{"compound": "AsBeHf2Ru4", "space_group": "P4/mmm", "method": "DFT (r2SCAN)", "formation energy per atom [eV atom⁻¹]": -0.50}
{"compound": "Ca2Hf3Ta2O13", "space_group": "P1", "method": "hybrid DFT (HSE06)", "calculated band gap E_g [eV]": 5.32}
{"compound": "ClLiO4", "space_group": "P-1", "experiment": "ClLiO4 (Pnma): density = 2.43 g/cm³ (given as specific gravity)", "method": "DFT (r2SCAN)", "ρ [g/cm³]": 2.40, "formation energy ΔE_cp relative to the most competing phases [meV atom⁻¹]": 67, "cohesive energy per atom [eV atom⁻¹]": 3.02}
{"compound": "PmTeCl", "space_group": "P4/nmm", "method": "r²SCAN+rVV10", "ρ [g/cm³]": 6.40, "formation energy ΔE_cp relative to the most competing phases [meV atom⁻¹]": -19}
{"compound": "CrMn2O8P2", "space_group": "P21/c", "method": "r²SCAN+U", "maximum on-site magnetic moment [Bohr magnetons]": 4.18, "magnetization [T]": 0.00, "energetic preference for ferromagnetism over the lowest-lying alternative ordering [meV per magnetic atom]": -13}
{"compound": "Cs5MnO4", "space_group": "P-1", "method": "DFT (r2SCAN)", "ρ [g/cm³]": 4.85, "formation energy ΔE_cp relative to the most competing phases [meV atom⁻¹]": 66, "cohesive energy per atom [eV atom⁻¹]": 3.24}
{"compound": "Al3Co2", "space_group": "P-3m1", "system": "(11-20)-oriented surface", "method": "DFT (r2SCAN)", "surface energy [J m⁻²]": 1.88}
{"compound": "As2BV6", "space_group": "P-62m", "method": "DFT (PBEsol)", "formation energy per atom [eV atom⁻¹]": -0.54}
{"compound": "MnO6TiU", "space_group": "P312", "method": "r²SCAN+U", "net magnetization [μB per atom]": 0.56}
{"compound": "Hf5Zn3", "space_group": "P63/mcm", "method": "DFT (r2SCAN)", "formation energy per atom [eV atom⁻¹]": -0.11}
{"compound": "BCMn2", "space_group": "Cmcm", "method": "DFT (r2SCAN)", "ρ [g/cm³]": 6.48, "formation energy ΔE_cp relative to the most competing phases [meV atom⁻¹]": 89, "cohesive energy per atom [eV atom⁻¹]": 5.24, "total density of states (TDOS) at E_F [per eV per atom]": 0.40}
{"compound": "KLaO4Tc", "space_group": "P4/nmm", "method": "DFT (r2SCAN)", "ρ [g/cm³]": 5.30, "formation energy ΔE_cp relative to the most competing phases [meV atom⁻¹]": 70, "cohesive energy per atom [eV atom⁻¹]": 5.59}
{"compound": "CsNp2O7", "space_group": "Pc", "method": "DFT (r2SCAN)", "average volume per atom [A^3/atom]": 18.3}
{"compound": "CaHf2HgO6", "space_group": "Pmn21", "method": "r²SCANh", "formation energy per atom [eV atom⁻¹]": -3.02}
{"compound": "Tl3FeO6", "space_group": "Ia-3", "method": "DFT (r2SCAN)", "net magnetization [μB per atom]": 0.00}
{"compound": "Pb2Te4Tl", "space_group": "R-3m", "method": "r²SCAN+rVV10", "net magnetization [μB per atom]": 0.00}